According to transition-state theory on PBE0-D3(BJ)//ωB97M-V, the gas-phase reaction InH2(tBu) → InH + isobutane (remark: not checked against measurements) has a log10 of the high-pressure-limit rate constant in s⁻¹ at 200 °C of -6.1, a log10 of the high-pressure-limit rate constant in s⁻¹ at 300 °C of -2.6 and a log10 of the high-pressure-limit rate constant in s⁻¹ at 400 °C of -0.2. At the r2SCAN on r2SCAN+rVV10 geometries level, the (101̄0) 180° domain wall in wurtzite Al₀.₅₀₀Sc₀.₂₅₀Y₀.₂₅₀N (zigzag inversion domain wall IDB*, one random distribution of the alloying elements, 216 sites in the model) (remark: not checked against measurements) shows a σDW of 151 mJ/m² and an average domain wall migration barrier per unit area for a one-step advance of a flat wall of 223 mJ/m². According to hybrid DFT (HSE06), an O atom (bonded to 2 Si at 1.64 to 1.65 Å with an angle of 141°; 0.3 Å into the Si0.75Ge0.25 from the interface) in a stack of SiO2 on Si0.75Ge0.25(001) strained to Si (remark: one small model of the interface; the alloy is an ordered stand-in) has an oxygen partial atomic charge (IAO scheme, ground state) of -0.88 e. At the DFT (r2SCAN) level, an O atom (neighbours Zn at 1.95 Å (which has 4 O), Zn at 1.99 Å (4 O), Zn at 2.11 Å (5 O), In at 2.16 Å (6 O); 3.24 Å from the defect) at an O vacancy holding one H (charge +1; as H on metal; the missing O was bonded to 2 In and 2 Zn; nearest metals Zn at 2.2 Å, In at 2.2 Å, Zn at 2.6 Å, Zn at 2.6 Å and In at 2.7 Å) in non-crystalline In–Ga–Zn oxide with [In]:[Ga]:[Zn] = 5:1:6 (remark: such values missed their lab check; a learned potential made the glass) shows an oxygen-17 quadrupolar coupling C_Q of 3.41 MHz and an asymmetry parameter of the nuclear quadrupole interaction of 0.58. According to rev-vdW-DF2, an ordered monolayer of the carboxylic acid C9H18O2 (R-COOH → RCOO* + ½ H2, R = octyl) on clean Ru(0001) single-crystal surface (molecular coverage 5.29 nm⁻², 1 per periodic cell) (remark: not checked against measurements) has an average reaction energy per adsorbate (uncoated surface and gas as reference, negative = favourable) of -1.87 eV, a SAM formation energy per area vs the unfunctionalized surface and gas-phase precursor (favorable when negative) of -9.9 eV/nm² and a WF of the uncoated surface of 5.34 eV. According to HSE06-D3(BJ)//r2SCAN+rVV10, the etch step (*N)3SiF + HCl(g) → (*N)2SiClF + *NH (HCl breaking the Si-N back bond) on a-Si₃N₄ slab carrying 4.3 F and 4.3 NH per nm² of surface (cleavage of the 1.77 Å bond of the Si initially coordinated by F at 1.58 Å and N at 1.73, 1.77 and 1.80 Å, cell area 1.16 nm²) (remark: r2SCAN+rVV10 missed its lab check on barriers; a higher saddle may lie on the way; its edge-sharing tetrahedra may be unusually reactive; one patch of a glass that a learned potential made; one site of one small amorphous model; the saddle covers only a later part of the step; the surface is metastable, as it has a lower form) has an activation energy from the adsorbed state of 0.99 eV and a transition-state energy minus the sum of the isolated reactant energies of 0.57 eV. According to BEEF-vdW on rescaled rev-vdW-DF2 geometries, N in place of one Co atom 0.9 Å below the Co/Si-terminated CoSi(100) surface (N relaxes off the site) (remark: the same calculation in rev-vdW-DF2 missed its lab check on pure metals; the clean slab may be magnetic; metastable, as the impurity lies over 1 eV lower away from the site) has a N_Co defect formation energy with chemical potentials from gas-phase NH₃ minus 3/2 H₂ for N and the ferromagnetic elemental solid for Co of 3.09 eV. According to ωB97M-V//r2SCAN+rVV10, the reaction O-H* + O-Zr(NEtMe)3* → (O)2Zr(NEtMe)2* + HNEtMe (later ligand exchange; following O-H* + Zr(NEtMe)4 → O-Zr(NEtMe)3* + HNEtMe; the grafted Zr is bonded to one O of the surface) on amorphous SiO₂ surface with an OH density of 4.1 nm⁻² (surface cell area 1.45 nm²) (remark: not checked against measurements; one patch of a glass that a learned potential made) has a ΔEr at the best site identified, products at infinite separation of -0.15 eV.